Computed values

monoclinic HfO2 in P21/c, Y on Hf's site next to interstitial Cu, charge +1, spin 1/2, about C1 symmetry, nucleus: O with 1 Cu at 1.90 Å, 2 Hf at 2.13 to 2.14 Å and 1 Y at 2.30 Å, 1.9 Å from the atom with the most spin by hybrid DFT (HSE06) → principal ¹⁷O hyperfine value (smallest in size) -14.4 MHz, principal ¹⁷O hyperfine value (middle in size) -14.4 MHz, principal ¹⁷O hyperfine value (largest in size) -63.8 MHz, core-polarization part of the isotropic ¹⁷O hyperfine coupling 13.1 MHz
an adatom of Ti on free-standing monolayer WSe2 (2H) under 4% biaxial tension by hybrid DFT (HSE06) (remark: a shallow level, mostly set by the cell's size; depends on the cell's size; the same atoms are lower as another defect; such values missed their lab check) → transition level above valence band (+1/0) 1.03 eV, transition level below conduction band (+1/0) 0.46 eV, transition level relative to the vacuum level (+1/0) -4.56 eV
monoclinic ZrO2 in P21/c, Cl on O's site next to N on O's site, charge +1, spin 1/2, on the O site with 3 Zr at a mean 2.09 Å and the O site with 3 Zr at a mean 2.09 Å, about C1 symmetry, nucleus: Zr with 5 O at 2.04 to 2.24 Å, 1 N at 2.16 Å and 1 Cl at 2.63 Å, 2.16 Å from the atom with the most spin by r2SCAN on HSE06 geometries (remark: this charge is never the stable one; the sign means little, as η is near 1) → quadrupole coupling eQVzz/h of ⁹¹Zr -36.3 MHz
amorphous Ga-Zn-O with Ga:Zn = 1:5, H atom (of a hydroxyl; nearest O at 0.995 and 1.65 Å; its O has Zn at 2.04 Å (which has 4 O), Zn at 2.12 Å (5 O), Zn at 2.34 Å (4 O)) at interstitial H (charge -1; as a hydroxyl; nearest metals Zn at 2.3 Å, Zn at 2.4 Å, Zn at 2.5 Å, Ga at 2.5 Å and Zn at 2.7 Å) by HSE06 on r2SCAN geometries (remark: such values missed their lab check, which had only other elements; a learned potential made the glass; metals trap two of the electrons, and in HSE06 such forms are almost never as stable as charge +1; includes a lasting rearrangement of the glass) → quadrupole coupling C_Q of ²H 0.202 MHz, field-gradient asymmetry η 0.05
PtF6 on PtSi(011) (axes b < a < c), Si termination, precovered with 5.7 Cl per nm², 1.58 nm² cell by r2SCAN+rVV10//rev-vdW-DF2 (remark: the same calculation in rev-vdW-DF2 missed its lab check on clean surfaces; the surface itself rearranges; the layer rearranges into a higher form than its reference, and a lower one may exist; an adsorbed state may be short-lived; it may split as it lands) → change in adsorption energy from the clean surface (positive if weaker) 2.32 eV
hexagonal cobalt (Co) in No. 194, oxygen atoms inserted at random interstitial positions, 3.1 per 100 lattice sites, begun with parallel moments by DFT (PBEsol) → rough share of the projected density of states at the Fermi level (on Co) 99 %, rough share of the projected density of states at the Fermi level (on O) 1 %
adsorbate-free Ir(111), loss peak (mostly the antisymmetric C-H stretch of CH3 bonded to Si) in the infrared difference spectrum (after less before, reacting groups only, field normal to the surface, 20 cm-1 line width) of the step SiMe3* → SiMe2* + Me* (earlier: SiMe3(NMe2) dissociates at its bond to NMe2), 1.0 nm² cell by r2SCAN+rVV10 (remark: not checked against measurements; the product may have lower forms) → infrared intensity lost (per cell, as that of one line of the same height) 11 km/mol
amorphous Al2O3 with 7.2 F atoms/nm², Cl atom (bonded to Cl, and to Al of the surface) of intact adsorbed Cl2, coverage 0.90 per nm² by r2SCAN ΔSCF on r2SCAN+rVV10 geometries (remark: not checked against measurements; one small patch, and a learned potential made the glass; the surface is metastable, as it has a lower form) → initial-state part of the Cl 2p3/2 shift (relative to Cl bonded to Cl in gaseous Cl2) 1.50 eV
amorphous mixed oxide of indium, gallium and zinc in the atomic proportions 1:3:6, O atom (bonded to 2 In and 2 Zn; 3.79 Å from the defect) at an O vacancy (charge +2; the missing O was bonded to 2 Ga and 1 Zn; nearest metals Ga at 1.8 Å, Zn at 1.9 Å, Ga at 2.7 Å, In at 3.1 Å and Zn at 3.1 Å) by HSE06 on r2SCAN geometries (remark: such values missed their lab check; a learned potential made the glass) → quadrupole coupling C_Q of ¹⁷O 3.51 MHz
amorphous Ga-Zn-O with Ga:Zn = 2:1, O atom (bonded to 3 Ga at 1.82 to 1.91 Å), defect-free, quenched sample 7 by DFT (r2SCAN) (remark: such values missed their lab check; a learned potential made the glass) → quadrupole coupling C_Q of ¹⁷O 6.06 MHz, field-gradient asymmetry η 0.38
amorphous In-Zn-O with In:Zn = 2:1, In atom (bonded to 5 O; 3.57 Å from the defect) at interstitial H (charge -1; as a hydroxyl; nearest metals Zn at 2.4 Å, Zn at 2.5 Å, In at 2.7 Å, In at 2.8 Å and In at 3.0 Å) by DFT (r2SCAN) (remark: not checked against measurements; a learned potential made the glass; metals trap two of the electrons, and in HSE06 such forms are almost never as stable as charge +1; includes a lasting rearrangement of the glass; without the cell's charged background, about 0.2 eV higher per unit of positive charge; with the core hole its sign may differ) → initial-state In 1s binding-energy shift (relative to its element's mean in the defect-free film) 0.42 eV, initial-state In 1s binding-energy shift (relative to the same atom without the defect) 0.41 eV
InP(100)-(2×2), ending in P dimers with one H each, band of the P-H stretch of PH bonded to two In and P (4 modes per cell), 1.4 nm² cell by r2SCAN+rVV10 (remark: not checked against measurements) → infrared intensity (per cell, field normal to the surface) 11 km/mol